With HSE06, we obtain for the Al<sub>Ge</sub>–H<sub>i</sub> pair in quartz-type GeO<sub>2</sub> (charge +1, spin 1/2, about C1 symmetry, nucleus: Ge with 4 O at 1.73 to 1.75 Å, 4.02 Å from the atom with the most spin) (remark: HSE06, which gave the structure, may spread the hole too far) a quadrupole coupling eQVzz/h of ⁷³Ge of 11.1 MHz, a field-gradient asymmetry η of 0.49, a net spin on the atom (in its Voronoi cell) of -0.001 electrons, a net s spin on the atom (in its PAW sphere) of -0.001 electrons, a net p spin on the atom (in its PAW sphere) of -0.001 electrons and a net d spin on the atom (in its PAW sphere) of 0.001 electrons.